[HSE06 at r2SCAN's lattice] beta-Ga2O3 (C2/m), Li on Ga's site next to N on O's site, charge +1, at a 3-fold site of O and a 4-fold site of Ga, C1 symmetry: nitrogen–oxygen bond distance in the defect center = 1.260 Å, average distance between the defect Li atom and 2 neighboring O atoms = 1.784 Å
[PBEsol at r2SCAN's lattice] ferroelectric orthorhombic HfO₂, nitrogen–lanthanum defect pair (N_O–La_Hf), net charge 0, oxygen site of coordination number 4, defect symmetry C1 (remark: the structure may be metastable in r2SCAN): nitrogen–oxygen bond distance in the defect center = 1.515 Å
[PBEsol at r2SCAN's lattice] cubic Y₂O₃, nitrogen–calcium defect pair (N_O–Ca_Y), charge state +2, C1 symmetry: nitrogen–oxygen bond distance in the defect center = 1.267 Å